RPBE//r2SCAN+rVV10 gives the reaction Cl* + H* → HCl(g) (recombinative desorption) at the two atoms of one dimer (Si-Cl and Si-H) on otherwise clean Si(001)-2x1 strained in plane by −1.5% (lateral cell area of 2.29 nm²) (remark: not checked against measurements) a reaction energy including product desorption of 2.27 eV.